Calculated properties

1. HfO2 (Pca21), N on O's site next to interstitial H, charge +1, spin 1/2, on the O site with 3 Hf at a mean 2.10 Å, about C1 symmetry, nucleus: Hf with 6 O at 2.02 to 2.21 Å and 1 N at 2.49 Å, 2.49 Å from the atom with the most spin: DD-PBE0 on HSE06 geometries (remark: this charge is never the stable one; the electron may be partly the host's own; the isotropic part lacks core polarization) isotropic hyperfine coupling constant of ¹⁷⁷Hf 9.80 MHz, ¹⁷⁷Hf anisotropic hyperfine parameter b (A∥ = a + 2b) 7.45 MHz